Compound & Space group & System & Functional & Energy relative to the unstrained cell [meV/atom] & Shear stress [GPa] \\
\hline
P4S5 & P21/m & +3.6% shear strain between [100] and [010] & rev-vdW-DF2 & 1.008 & 0.395 \\